CsCdAs, (100)-oriented slab, ~9 Å thick, indexed on the ordered crystal's axes by SCAN+rVV10 => ionisation energy 2.95 eV
tetragonal Ti4CoSn (101) surface (No. 124), 6.0-Å-thick slab by HSE06 hybrid DFT => average DOS within approximately ±0.2 eV of the Fermi level 0.799 states/eV per atom
rhombohedral double perovskite Ba2BiTaO6, point defect Sr_Ba, 1 in every 8 substituted by r²SCAN+D3(BJ) => substitutional energy 0.14 eV
tetragonal BSi2P (110) surface (No. 122), 15.8-Å-thick slab by HSE06 hybrid DFT => computed lowest direct bandgap 0.517 eV
orthorhombic LiCaSb (001) surface (No. 62), 8.2-Å-thick slab by WC => E_vac − E_CBM 1.23 eV
tetragonal RuIr2Co (No. 119), point defect Mn_Ir (site 1 of 2), 1 in every 16 substituted by DFT (PBEsol) (remark: doubtful) => substitutional energy -0.12 eV
hexagonal Mg3Y3IrZn2 (10-10) surface (No. 189), 18.5-Å-thick slab by HSE06 hybrid DFT (remark: doubtful: it includes the strain energy of another functional's geometry) => specific surface energy 1.10 J m-2
rhombohedral LaRuPd2Al4 (No. 166), neutral point defect V_La, supercell size: 32 atoms, reference: pure elements by PET-OMat-S (machine-learned potential) => defect formation energy 3.40 eV
triclinic Ga6Al2N3As5 (No. 1), point defect O_N (site 2 of 3), 1 in every 6 substituted by DFT (PBEsol) (remark: doubtful) => substitutional energy -1.98 eV
MgGeAs2 (I-42d), Nb substituting for Mg, 1 in 10 by BLYP => total spin magnetic moment of the cell 1.023 Bohr magnetons, largest on-site spin moment 0.643 Bohr magnetons
tetragonal Co2PtPd (No. 123) by DFT (PBEsol) => lowest ω_opt(Γ) (< 0 if imaginary) 65.57 cm^-1
hexagonal LaNiSb (11-20) surface (No. 194), 6.5-Å-thick slab by PBEsol+DMFT => long-time d-shell moment in the paramagnet (maximum over sites) 0.079 Bohr magnetons, maximum equal-time d-shell moment 0.987 Bohr magnetons